Computed values

HoRh6Ge4 (space group P-6m2)
functional: r2SCAN meta-GGA
mean Bader charge (Ho): 1.73 e
mean Bader charge (Rh): -0.47 e
mean Bader charge (Ge): 0.28 e

orthorhombic CuAu$_{8}$Sn$_{2}$ (space group Immm)
functional: r2SCAN meta-GGA
mean Bader charge (Cu): 0.41 e
mean Bader charge (Au): -0.26 e
mean Bader charge (Sn): 0.85 e

tetragonal TbNiB$_{4}$ (space group I4/mmm)
functional: r2SCAN meta-GGA
mean Bader charge (Tb): 1.77 e
mean Bader charge (Ni): -0.10 e
mean Bader charge (B): -0.42 e

tetragonal Ag$_{4}$Zn$_{4}$In (space group I4/mmm)
functional: r2SCAN meta-GGA
mean Bader charge (Ag): -0.20 e
mean Bader charge (Zn): 0.16 e
mean Bader charge (In): 0.18 e

rhombohedral Sc$_{4}$PtCu$_{2}$Ag (space group R$\bar{3}$m)
functional: r2SCAN meta-GGA
mean Bader charge (Sc): 1.56 e
mean Bader charge (Pt): -2.40 e
mean Bader charge (Cu): -1.17 e
mean Bader charge (Ag): -1.51 e

monoclinic V$_{4}$W$_{2}$Al$_{3}$C$_{3}$ (space group C2/c)
functional: r2SCAN meta-GGA
mean Bader charge (V): 1.06 e
mean Bader charge (W): 0.12 e
mean Bader charge (Al): 0.21 e
mean Bader charge (C): -1.71 e

tetragonal CdSiN$_{2}$ (space group I$\bar{4}$2d)
functional: r2SCAN meta-GGA
mean Bader charge (Cd): 1.05 e
mean Bader charge (Si): 3.17 e
mean Bader charge (N): -2.11 e

orthorhombic Tc$_{2}$Ru$_{5}$Ir (space group Amm2)
functional: r2SCAN meta-GGA
mean Bader charge (Tc): 0.45 e
mean Bader charge (Ru): -0.06 e
mean Bader charge (Ir): -0.57 e

cubic Pd$_{3}$CdH (space group Pm$\bar{3}$m)
functional: r2SCAN meta-GGA
mean Bader charge (Pd): -0.15 e
mean Bader charge (Cd): 0.56 e
mean Bader charge (H): -0.10 e

rhombohedral HgBiAs (space group R3m)
functional: r2SCAN+rVV10
mean Bader charge (Hg): -0.05 e
mean Bader charge (Bi): 0.46 e
mean Bader charge (As): -0.41 e

orthorhombic Hf$_{2}$RuRh (space group Pmma)
functional: r2SCAN meta-GGA
mean Bader charge (Hf): 1.58 e
mean Bader charge (Ru): -1.59 e
mean Bader charge (Rh): -1.58 e

monoclinic Rb$_{2}$HgUCl$_{6}$ (space group P2$_{1}$/m)
functional: r2SCAN+rVV10
mean Bader charge (Rb): 0.88 e
mean Bader charge (Hg): 0.02 e
mean Bader charge (U): 2.37 e
mean Bader charge (Cl): -0.69 e

Sr2Ag3Al (space group Cm)
functional: r2SCAN meta-GGA
mean Bader charge (Sr): 1.34 e
mean Bader charge (Ag): -0.97 e
mean Bader charge (Al): 0.23 e

monoclinic Sr$_{2}$Pd$_{2}$Ag (space group C2/c)
functional: r2SCAN meta-GGA
mean Bader charge (Sr): 1.32 e
mean Bader charge (Pd): -1.00 e
mean Bader charge (Ag): -0.64 e

tetragonal La$_{2}$PdAu$_{3}$Ga$_{4}$ (space group P$\bar{4}$m2)
functional: r2SCAN meta-GGA
mean Bader charge (La): 1.65 e
mean Bader charge (Pd): -0.73 e
mean Bader charge (Au): -1.24 e
mean Bader charge (Ga): 0.29 e

tetragonal SrSc$_{4}$In$_{5}$ (space group P4/mmm)
functional: r2SCAN meta-GGA
mean Bader charge (Sr): 1.23 e
mean Bader charge (Sc): 1.34 e
mean Bader charge (In): -1.31 e